Crystal & Case & Functional & Remark & ¹⁷O QCC (C_Q) [MHz] \\
\hline
amorphous indium-zinc oxide (2:1 In:Zn) & O atom (bonded to 4 In; 2.63 Å from the defect) at an O vacancy (charge 0; the missing O was bonded to 3 In and 1 Zn; nearest metals In at 1.2 Å, In at 2.2 Å, In at 2.4 Å, Zn at 2.6 Å and In at 3.6 Å) & HSE06 on r2SCAN geometries & such values missed their lab check; a learned potential made the glass; it may ionize in a larger cell & -2.14 \\